Relaxed structures from a DFT study of the aqueous oxidation of the Ge-Ge bond of Ge(GeH3)2(OH)-GeH3 (a cluster model of germanium) by ClO⁻; 3 further explicit waters

They can include metastable forms and fragments. Learned potentials proposed many of the starting structures.

The reactants' complex (1 Cl, 4 Ge, 16 H and 5 O atoms, charge -1, singlet), relaxed in B3LYP-D4 in a continuum of water:
26
pbc="F F F"
O 1.414 0.017 -0.005
Ge 0.047 0.87 -0.889
Ge 0.763 0.849 -3.223
Ge -0.107 3.159 -0.036
Ge -2.009 -0.408 -0.536
O 0.552 -1.031 2.265
Cl 1.923 -1.341 3.224
O -0.834 0.954 3.371
O -0.117 -3.324 1.108
O 1.649 -2.578 -0.978
H 1.098 -0.335 0.882
H -0.24 1.642 -4.086
H 0.842 -0.594 -3.763
H 2.154 1.502 -3.37
H -1.07 3.986 -0.915
H 1.279 3.839 -0.057
H -0.637 3.205 1.414
H -2.32 -0.562 0.966
H -3.192 0.323 -1.206
H -1.893 -1.815 -1.157
H -0.76 1.686 2.74
H -0.308 0.212 2.956
H 0.093 -2.462 1.577
H -1.014 -3.203 0.763
H 1.036 -2.968 -0.317
H 1.649 -1.625 -0.727

The products' complex (1 Cl, 4 Ge, 16 H and 5 O atoms, charge -1, singlet), relaxed in B3LYP-D4 in a continuum of water:
26
pbc="F F F"
O 1.315 0.078 -0.549
Ge 0.569 -0.743 0.895
Ge 0.336 -3.147 0.5
Ge 1.828 0.109 2.812
Ge 0.942 -0.174 -2.312
O -1.157 -0.139 0.959
Cl -1.462 2.968 1.178
O 1.526 2.766 0.088
O -2.674 -0.634 -1.237
O -2.678 2.162 -1.67
H -1.218 0.84 1.088
H 0.257 -3.87 1.857
H -0.944 -3.433 -0.307
H 1.563 -3.655 -0.277
H 3.295 0.331 2.399
H 1.219 1.435 3.299
H 1.773 -0.926 3.951
H 0.134 1.046 -2.778
H 2.308 -0.263 -3.01
H 0.14 -1.481 -2.44
H 0.619 2.905 0.437
H 1.523 1.816 -0.171
H -2.107 -1.105 -1.867
H -2.107 -0.517 -0.431
H -2.696 1.182 -1.603
H -2.303 2.449 -0.809

An intermediate (1 Cl, 4 Ge, 16 H and 5 O atoms, charge -1, singlet), relaxed in B3LYP-D4 in a continuum of water:
26
pbc="F F F"
O 1.144 -1.398 -1.865
Ge 0.304 -0.348 -0.469
Ge -1.963 -0.867 -1.208
Ge 1.227 -1.557 1.441
Ge 1.261 1.815 -1.077
O -0.811 1.056 1.244
Cl -1.914 0.234 2.245
O 0.331 -3.946 -1.406
O 0.785 2.392 2.924
O -2.117 3.024 0.009
H 2.11 -1.351 -1.787
H -1.916 -1.298 -2.691
H -2.574 -2.034 -0.404
H -2.91 0.343 -1.092
H 1.333 -0.715 2.727
H 2.645 -2.048 1.067
H 0.378 -2.812 1.75
H 1.247 2.862 0.052
H 0.509 2.403 -2.291
H 2.73 1.589 -1.505
H 0.16 -3.954 -0.453
H 0.656 -3.023 -1.587
H 1.396 2.878 2.35
H 0.203 1.888 2.286
H -1.64 2.275 0.469
H -2.575 2.594 -0.728
